rhombohedral TaLi2SbO6 (R3) by revPBE => formation energy -2.02 eV per atom
orthorhombic zirconium tantalum silicide ZrTaSi4 (F222) by PET-OMat-S (machine-learned potential) => formation energy -0.49 eV per atom
β-cristobalite SiO2 (I-42d) by r²SCAN => formation energy -3.02 eV per atom [lab value: SiO2 (alpha quartz, P3121): formation enthalpy -910.94 kJ/mol]
orthorhombic PNbO4 (Cmcm) by WC (remark: doubtful: it includes the strain energy of another functional's geometry) => formation energy -2.24 eV per atom
tetragonal dysprosium iron carbide DyFe4C4 (P42/n) by GGA-PBE => formation energy 0.02 eV per atom
orthorhombic silver indium gold antimonide Ag3In3AuSb (Pmm2) by GGA-PBEsol => formation energy -0.01 eV per atom
Lu3Sc5Se (P-62m) by revPBE (remark: doubtful: it includes the strain energy of another functional's geometry) => formation energy -0.34 eV per atom
KYPdO3 (Imm2) by revPBE (remark: doubtful: it includes the strain energy of another functional's geometry) => formation energy -1.70 eV per atom
orthorhombic TiGeSi (F222) by GGA-PBEsol => formation energy -0.57 eV per atom
tetragonal intermetallic TiTaRuAl (P4mm) by GGA-PBEsol (remark: doubtful: it includes the strain energy of another functional's geometry) => formation energy -0.31 eV per atom
double perovskite ReZnBa2O6 by SevenNet-l3i5 (machine-learned potential) => formation energy -2.13 eV per atom
ZrSiO4 (P2) by SevenNet-0 (machine-learned potential) => formation energy -2.98 eV per atom [lab value: ZrSiO4 (phase not stated): formation enthalpy -2036 kJ/mol (298 K)]